Simulation summary

Compound; Case; Theory; Remark; Result
bare monoclinic ZrO2(001) substrate; ordered monolayer of the carboxylic acid C19H38O2 (R-COOH → RCOO* + H*, R = octadecyl, H* on a surface anion), 3.73 molecules per nm², 1 per cell; rev-vdW-DF2; "not checked against measurements; the surface may rebuild to a lower form; includes a rearrangement of the surface"; "energy change per molecule on reaction of the gas with the uncoated surface (negative if energy is released) -3.69 eV; reaction energy per unit area relative to the uncoated surface and gas-phase molecules (negative = favorable) -13.8 eV/nm²"
bare Al(111); ordered monolayer of the carboxylic acid C13H10O2 (R-COOH → RCOO* + ½ H2, R = biphenyl-4-yl), 4.84 molecules per nm², 2 per cell; BEEF-vdW on rev-vdW-DF2 geometries; "not checked against measurements; a thicker slab binds a little more weakly"; energy change per molecule on reaction of the gas with the uncoated surface (negative if energy is released) -2.05 eV
(111) face of bare nickel; ordered monolayer of the amine C4H11N (R-NH2 → RNH2*, R = butyl), 4.81 molecules per nm², 1 per cell; r²SCAN+rVV10 on rev-vdW-DF2 geometries; not checked against measurements; "energy change per molecule on reaction of the gas with the uncoated surface (negative if energy is released) -1.17 eV; bare-substrate work function 5.02 eV"
bare NiAl(110) surface; ordered monolayer of the carboxylic acid C12H25NO2 (R-COOH → RCOO* + ½ H2, R = 11-aminoundecyl), 3.46 molecules per nm², 2 per cell; optB88-vdW on rev-vdW-DF2 geometries; not checked against measurements; energy change per molecule on reaction of the gas with the uncoated surface (negative if energy is released) -2.91 eV
bare Ag(111); ordered monolayer of the carboxylic acid C11H5F17O2 (R-COOH → RCOO* + ½ H2, R = 1H,1H,2H,2H-perfluorodecyl), 2.32 molecules per nm², 1 per cell; optB88-vdW on rev-vdW-DF2 geometries; not checked against measurements; energy change per molecule on reaction of the gas with the uncoated surface (negative if energy is released) -1.42 eV
bare Cu(100); ordered monolayer of the thiol C6HF5S (R-SH → RS* + ½ H2, R = pentafluorophenyl), 3.16 molecules per nm², 2 per cell; r²SCAN+rVV10 on rev-vdW-DF2 geometries; "not checked against measurements; without the metal adatoms that real thiolates bind"; energy change per molecule on reaction of the gas with the uncoated surface (negative if energy is released) -2.09 eV
(111) face of bare gold; ordered monolayer of the amine C6H7N (R-NH2 → RNH2*, R = phenyl), 3.43 molecules per nm², 1 per cell; r²SCAN+rVV10 on rev-vdW-DF2 geometries; "not checked against measurements; without the herringbone reconstruction"; "energy change per molecule on reaction of the gas with the uncoated surface (negative if energy is released) -0.96 eV; bare-substrate work function 5.28 eV"
bare TiC(100) surface; ordered monolayer of the carboxylic acid C5H10O2 (R-COOH → RCOO* + ½ H2, R = butyl), 5.36 molecules per nm², 1 per cell; r²SCAN+rVV10 on rev-vdW-DF2 geometries; not checked against measurements; "energy change per molecule on reaction of the gas with the uncoated surface (negative if energy is released) -1.27 eV; bare-substrate work function 4.54 eV"